compound & symmetry & method & bulk modulus B [GPa] \\
\hline
Nb3Ag & Fm-3m & DFT (LDA) & 192 \\